MgIr2Ga (space group P4/mmm) by HSE06 → average DOS within approximately ±0.2 eV of the Fermi level 0.206 states/eV per atom, mean carrier speed at the Fermi energy 11.25 10⁵ m/s
rhombohedral Ag2SnSb2 (space group R-3m, #166), on the lattice of Au2SnSb2 by HLE17 → average DOS within approximately ±0.2 eV of the Fermi level 0.475 states/eV per atom
tetragonal YCoAl5 (space group P4/mmm, #123) by r²SCAN+rVV10 → average DOS within approximately ±0.2 eV of the Fermi level 0.258 states/eV per atom
cubic Cs2KAgF6 (space group Fm-3m, #225) by PBEsol+SOC (remark: doubtful: a missing or small moment may come from starting with too little spin, or none) → average DOS within approximately ±0.2 eV of the Fermi level 1.036 states/eV per atom
orthorhombic Ta3Mo (space group Cmmm, #65) by PBEsol → average DOS within approximately ±0.2 eV of the Fermi level 1.012 states/eV per atom
rhombohedral indium antimonide (space group R-3m, #166) by HSE06 → average DOS within approximately ±0.2 eV of the Fermi level 0.556 states/eV per atom, mean carrier speed at the Fermi energy 10.64 10⁵ m/s
monoclinic CoV2S6 (space group C2/m, #12), on the lattice of MnV2S6 by MVS → average DOS within approximately ±0.2 eV of the Fermi level 0.413 states/eV per atom, spin polarisation of the electronic states near the Fermi level 70.97 %, maximum site-projected spin moment 0.624 μB
monoclinic molybdenum diarsenide (space group C2/m, #12), +1.6% biaxial strain in the (001) plane, other dimensions held by PBEsol → average DOS within approximately ±0.2 eV of the Fermi level 0.387 states/eV per atom, energy difference ΔE with respect to the unstrained lattice 9.212 meV atom⁻¹, half-trace of the in-plane stress tensor (compression negative) 5.299 GPa
cubic TaCu3 (space group Pm-3m, #221), on the lattice of TaCo3 by LAK → average DOS within approximately ±0.2 eV of the Fermi level 1.234 states/eV per atom, mean carrier speed at the Fermi energy 2.664 10⁵ m/s
TiCu2Sn (space group P4/mmm), on the lattice of TiCu2Ge by HSE06 → average DOS within approximately ±0.2 eV of the Fermi level 0.304 states/eV per atom, mean carrier speed at the Fermi energy 5.949 10⁵ m/s
NbPt2Zn3 (space group P4/mmm), on the lattice of NbNi2Zn3 by r2SCAN → average DOS within approximately ±0.2 eV of the Fermi level 0.261 states/eV per atom, polarization-averaged intraband plasma energy 5.148 eV, Drude plasma frequency for light polarized in the basal plane 5.307 eV, intraband plasma frequency ωp (E ∥ c) 4.814 eV, bulk resistivity × MFP, directional mean 15.12 10⁻¹⁶ Ω m², basal-plane ρλ 14.05 10⁻¹⁶ Ω m²
orthorhombic ordered Zr0.25Hf0.75C (space group Cmmm, #65), on the lattice of ZrTa3C4 by SOGGA → average DOS within approximately ±0.2 eV of the Fermi level 0.138 states/eV per atom
Ni2ZnGe (space group P4/mmm) by rVV10 → average DOS within approximately ±0.2 eV of the Fermi level 0.494 states/eV per atom, mean carrier speed at the Fermi energy 5.356 10⁵ m/s
tetragonal Ru2Cu (space group I4/mmm, #139) by HSE03+SOC → average DOS within approximately ±0.2 eV of the Fermi level 0.571 states/eV per atom, mean carrier speed at the Fermi energy 5.911 10⁵ m/s
monoclinic ZrNbCN (space group P21/m, #11) by r2SCAN → average DOS within approximately ±0.2 eV of the Fermi level 0.321 states/eV per atom
tetragonal YCuP2 (space group I-4m2, #119) by r2SCAN → average DOS within approximately ±0.2 eV of the Fermi level 0.208 states/eV per atom